Relaxed structures from a DFT study of AlN (F-43m); in shear on (111) along [-1-12]

They can include metastable forms, forms that only their symmetry keeps from distorting, and reference structures, such as a clean host or a free molecule. Many lattices were held, and may come from another functional.

The crystal (AlN), relaxed in r2SCAN with its shear strain held at 1.4% and its other strains free:
{"group": "Cm", "cell": {"a": 5.362, "b": 3.08, "c": 3.07, "beta": 124.79}, "sites": [["Al", "2a", 0.4998, 0.5, 0], ["N", "2a", 0.2502, 0, 0.75]]}

The crystal (AlN), relaxed in r2SCAN with its shear strain held at 3.5% and its other strains free:
{"group": "Cm", "cell": {"a": 5.38, "b": 3.069, "c": 3.044, "beta": 124.07}, "sites": [["Al", "2a", 0.4995, 0.5, 0.0002], ["N", "2a", 0.2505, 0, 0.7498]]}

The crystal (AlN), relaxed in r2SCAN with its shear strain held at 7% and its other strains free:
{"group": "Cm", "cell": {"a": 5.403, "b": 3.051, "c": 3.001, "beta": 122.78}, "sites": [["Al", "2a", 0.499, 0.5, 0.0007], ["N", "2a", 0.251, 0, 0.7493]]}

The crystal (AlN), relaxed in r2SCAN with its shear strain held at 10.5% and its other strains free:
{"group": "Cm", "cell": {"a": 5.416, "b": 3.036, "c": 2.959, "beta": 121.38}, "sites": [["Al", "2a", 0.4984, 0.5, 0.0018], ["N", "2a", 0.2516, 0, 0.7482]]}

The crystal (AlN), relaxed in r2SCAN with its shear strain held at 14% and its other strains free:
{"group": "Cm", "cell": {"a": 5.418, "b": 3.023, "c": 2.92, "beta": 119.84}, "sites": [["Al", "2a", 0.4978, 0.5, 0.0034], ["N", "2a", 0.2522, 0, 0.7466]]}

The crystal (AlN), relaxed in r2SCAN with its shear strain held at 17.5% and its other strains free:
{"group": "Cm", "cell": {"a": 5.407, "b": 3.012, "c": 2.883, "beta": 118.17}, "sites": [["Al", "2a", 0.4972, 0.5, 0.0056], ["N", "2a", 0.2528, 0, 0.7444]]}

The crystal (AlN), relaxed in r2SCAN with its shear strain held at 21% and its other strains free:
{"group": "Cm", "cell": {"a": 5.383, "b": 3.004, "c": 2.851, "beta": 116.34}, "sites": [["Al", "2a", 0.4962, 0.5, 0.0085], ["N", "2a", 0.2538, 0, 0.7415]]}

The crystal (AlN), relaxed in r2SCAN with its shear strain held at 24.5% and its other strains free:
{"group": "Cm", "cell": {"a": 5.346, "b": 2.997, "c": 2.823, "beta": 114.37}, "sites": [["Al", "2a", 0.4951, 0.5, 0.0119], ["N", "2a", 0.2549, 0, 0.7381]]}

The crystal (AlN), relaxed in r2SCAN with its shear strain held at 28% and its other strains free:
{"group": "Cm", "cell": {"a": 5.302, "b": 2.993, "c": 2.796, "beta": 112.3}, "sites": [["Al", "2a", 0.4935, 0.5, 0.0155], ["N", "2a", 0.2565, 0, 0.7345]]}

The crystal (AlN), relaxed in r2SCAN with its shear strain held at 31.5% and its other strains free:
{"group": "Cm", "cell": {"a": 5.25, "b": 2.988, "c": 2.774, "beta": 110.15}, "sites": [["Al", "2a", 0.4917, 0.5, 0.0199], ["N", "2a", 0.2583, 0, 0.7301]]}

The crystal (AlN), relaxed in r2SCAN with its shear strain held at 38.5% and its other strains free:
{"group": "Cm", "cell": {"a": 5.134, "b": 2.979, "c": 2.734, "beta": 105.71}, "sites": [["Al", "2a", 0.0132, 0, 0.9703], ["N", "2a", 0.2368, 0.5, 0.2797]]}

The crystal (AlN), relaxed in r2SCAN with its shear strain held at 42% and its other strains free:
{"group": "Cm", "cell": {"a": 5.074, "b": 2.971, "c": 2.714, "beta": 103.47}, "sites": [["Al", "2a", 0.4838, 0.5, 0.036], ["N", "2a", 0.2662, 0, 0.714]]}

The crystal (AlN), relaxed in r2SCAN with its shear strain held at 35% and its other strains free:
{"group": "Cm", "cell": {"a": 5.192, "b": 2.984, "c": 2.754, "beta": 107.94}, "sites": [["Al", "2a", 0.4894, 0.5, 0.0247], ["N", "2a", 0.2606, 0, 0.7253]]}

The crystal (AlN), relaxed in PBEsol with its shear strain held at 1.4% and its other strains free:
{"group": "Cm", "cell": {"a": 5.377, "b": 3.088, "c": 3.078, "beta": 124.8}, "sites": [["Al", "2a", 0.4998, 0.5, 0], ["N", "2a", 0.2502, 0, 0.75]]}

The crystal (AlN), relaxed in PBEsol with its shear strain held at 3.5% and its other strains free:
{"group": "Cm", "cell": {"a": 5.395, "b": 3.076, "c": 3.052, "beta": 124.07}, "sites": [["Al", "2a", 0.4995, 0.5, 0.0002], ["N", "2a", 0.2505, 0, 0.7498]]}

The crystal (AlN), relaxed in PBEsol with its shear strain held at 7% and its other strains free:
{"group": "Cm", "cell": {"a": 5.419, "b": 3.058, "c": 3.009, "beta": 122.79}, "sites": [["Al", "2a", 0.4989, 0.5, 0.0008], ["N", "2a", 0.2511, 0, 0.7492]]}

The crystal (AlN), relaxed in PBEsol with its shear strain held at 10.5% and its other strains free:
{"group": "Cm", "cell": {"a": 5.432, "b": 3.042, "c": 2.967, "beta": 121.38}, "sites": [["Al", "2a", 0.4984, 0.5, 0.0019], ["N", "2a", 0.2516, 0, 0.7481]]}

The crystal (AlN), relaxed in PBEsol with its shear strain held at 14% and its other strains free:
{"group": "Cm", "cell": {"a": 5.432, "b": 3.029, "c": 2.927, "beta": 119.84}, "sites": [["Al", "2a", 0.4977, 0.5, 0.0037], ["N", "2a", 0.2523, 0, 0.7463]]}

The crystal (AlN), relaxed in PBEsol with its shear strain held at 17.5% and its other strains free:
{"group": "Cm", "cell": {"a": 5.421, "b": 3.018, "c": 2.891, "beta": 118.17}, "sites": [["Al", "2a", 0.497, 0.5, 0.0061], ["N", "2a", 0.253, 0, 0.7439]]}

The crystal (AlN), relaxed in PBEsol with its shear strain held at 21% and its other strains free:
{"group": "Cm", "cell": {"a": 5.394, "b": 3.01, "c": 2.858, "beta": 116.32}, "sites": [["Al", "2a", 0.496, 0.5, 0.0092], ["N", "2a", 0.254, 0, 0.7408]]}

The crystal (AlN), relaxed in PBEsol with its shear strain held at 24.5% and its other strains free:
{"group": "Cm", "cell": {"a": 5.355, "b": 3.003, "c": 2.829, "beta": 114.33}, "sites": [["Al", "2a", 0.4949, 0.5, 0.0131], ["N", "2a", 0.2551, 0, 0.7369]]}

The crystal (AlN), relaxed in PBEsol with its shear strain held at 28% and its other strains free:
{"group": "Cm", "cell": {"a": 5.307, "b": 2.997, "c": 2.803, "beta": 112.25}, "sites": [["Al", "2a", 0.4933, 0.5, 0.0174], ["N", "2a", 0.2567, 0, 0.7326]]}

The crystal (AlN), relaxed in PBEsol with its shear strain held at 31.5% and its other strains free:
{"group": "Cm", "cell": {"a": 5.254, "b": 2.993, "c": 2.779, "beta": 110.1}, "sites": [["Al", "2a", 0.4913, 0.5, 0.0221], ["N", "2a", 0.2587, 0, 0.7279]]}

The crystal (AlN), relaxed in PBEsol with its shear strain held at 38.5% and its other strains free:
{"group": "Cm", "cell": {"a": 5.128, "b": 2.982, "c": 2.734, "beta": 105.62}, "sites": [["Al", "2a", 0.0137, 0, 0.966], ["N", "2a", 0.2363, 0.5, 0.284]]}

The crystal (AlN), relaxed in PBEsol with its shear strain held at 35% and its other strains free:
{"group": "Cm", "cell": {"a": 5.19, "b": 2.988, "c": 2.756, "beta": 107.86}, "sites": [["Al", "2a", 0.489, 0.5, 0.0278], ["N", "2a", 0.261, 0, 0.7222]]}

The crystal (AlN), relaxed in RPBE with its shear strain held at 1.4% and its other strains free:
{"group": "Cm", "cell": {"a": 5.434, "b": 3.121, "c": 3.111, "beta": 124.79}, "sites": [["Al", "2a", 0.4998, 0.5, 0], ["N", "2a", 0.2502, 0, 0.75]]}

The crystal (AlN), relaxed in RPBE with its shear strain held at 3.5% and its other strains free:
{"group": "Cm", "cell": {"a": 5.452, "b": 3.11, "c": 3.085, "beta": 124.06}, "sites": [["Al", "2a", 0.4995, 0.5, 0.0001], ["N", "2a", 0.2505, 0, 0.7499]]}

The crystal (AlN), relaxed in RPBE with its shear strain held at 7% and its other strains free:
{"group": "Cm", "cell": {"a": 5.474, "b": 3.093, "c": 3.041, "beta": 122.77}, "sites": [["Al", "2a", 0.499, 0.5, 0.0007], ["N", "2a", 0.251, 0, 0.7493]]}

The crystal (AlN), relaxed in RPBE with its shear strain held at 10.5% and its other strains free:
{"group": "Cm", "cell": {"a": 5.487, "b": 3.077, "c": 2.999, "beta": 121.36}, "sites": [["Al", "2a", 0.4984, 0.5, 0.0017], ["N", "2a", 0.2516, 0, 0.7483]]}

The crystal (AlN), relaxed in RPBE with its shear strain held at 14% and its other strains free:
{"group": "Cm", "cell": {"a": 5.488, "b": 3.065, "c": 2.959, "beta": 119.82}, "sites": [["Al", "2a", 0.4978, 0.5, 0.0033], ["N", "2a", 0.2522, 0, 0.7467]]}

The crystal (AlN), relaxed in RPBE with its shear strain held at 17.5% and its other strains free:
{"group": "Cm", "cell": {"a": 5.476, "b": 3.054, "c": 2.922, "beta": 118.14}, "sites": [["Al", "2a", 0.4971, 0.5, 0.0055], ["N", "2a", 0.2529, 0, 0.7445]]}

The crystal (AlN), relaxed in RPBE with its shear strain held at 21% and its other strains free:
{"group": "Cm", "cell": {"a": 5.451, "b": 3.046, "c": 2.889, "beta": 116.31}, "sites": [["Al", "2a", 0.4962, 0.5, 0.0082], ["N", "2a", 0.2538, 0, 0.7418]]}

The crystal (AlN), relaxed in RPBE with its shear strain held at 24.5% and its other strains free:
{"group": "Cm", "cell": {"a": 5.413, "b": 3.04, "c": 2.861, "beta": 114.33}, "sites": [["Al", "2a", 0.495, 0.5, 0.0116], ["N", "2a", 0.255, 0, 0.7384]]}

The crystal (AlN), relaxed in RPBE with its shear strain held at 28% and its other strains free:
{"group": "Cm", "cell": {"a": 5.368, "b": 3.036, "c": 2.835, "beta": 112.26}, "sites": [["Al", "2a", 0.4933, 0.5, 0.0151], ["N", "2a", 0.2567, 0, 0.7349]]}

The crystal (AlN), relaxed in RPBE with its shear strain held at 31.5% and its other strains free:
{"group": "Cm", "cell": {"a": 5.316, "b": 3.032, "c": 2.813, "beta": 110.11}, "sites": [["Al", "2a", 0.4914, 0.5, 0.0191], ["N", "2a", 0.2586, 0, 0.7309]]}

The crystal (AlN), relaxed in RPBE with its shear strain held at 38.5% and its other strains free:
{"group": "Cm", "cell": {"a": 5.204, "b": 3.024, "c": 2.776, "beta": 105.69}, "sites": [["Al", "2a", 0.0136, 0, 0.9723], ["N", "2a", 0.2364, 0.5, 0.2777]]}

The crystal (AlN), relaxed in RPBE with its shear strain held at 42% and its other strains free:
{"group": "Cm", "cell": {"a": 5.149, "b": 3.017, "c": 2.759, "beta": 103.48}, "sites": [["Al", "2a", 0.4834, 0.5, 0.0329], ["N", "2a", 0.2666, 0, 0.7171]]}

The crystal (AlN), relaxed in RPBE with its shear strain held at 35% and its other strains free:
{"group": "Cm", "cell": {"a": 5.259, "b": 3.028, "c": 2.794, "beta": 107.9}, "sites": [["Al", "2a", 0.4891, 0.5, 0.0235], ["N", "2a", 0.2609, 0, 0.7265]]}
